[DFT-r2SCAN] regular O atom (as a self-trapping site) near the interface of amorphous Al2O3 on amorphous InGaZn4O7, site in the amorphous InGaZn4O7 film, 2.5 Å off interface 2, CN = 3 (In) (remark: one site in one model; shallow levels aren't counted): stable charge across the gap of amorphous InGaZn4O7 = 0.00 e